formula, symmetry, theory, result
MnSb2Te4, "R-3m, no. 166", r2SCAN+rVV10, density ρ 6.29 g/cm³; formation energy with respect to competing phases 8 meV per atom; atomization energy per atom 2.97 eV atom⁻¹
Ba2BeBiN, P21/m, HSE06, calculated energy gap 1.1 eV